compound & symmetry & functional & formation energy [eV per atom] \\
\hline
tetragonal ZrMnCoP$_{2}$ & #119 & r²SCAN & -0.84 \\
monoclinic Na$_{3}$LiCoTeO$_{6}$ & #5 & r²SCAN+U & -1.76 \\
hexagonal VCrRh$_{6}$ & #187 & r²SCAN & -0.28 \\
rhombohedral La$_{2}$Zn$_{12}$Al$_{5}$ & #166 & r²SCAN & -0.27 \\
tetragonal Rb$_{2}$KZnCl$_{5}$ & #140 & r²SCAN+rVV10 & -2.04 \\
tetragonal Cs$_{2}$CoI$_{5}$ & #107 & r²SCAN+U+rVV10 & -0.95 \\
C9H13N5O3 & P-1 & r²SCAN+rVV10 & -0.34 \\
cubic CuTeSe & #198 & r²SCAN & -0.06 \\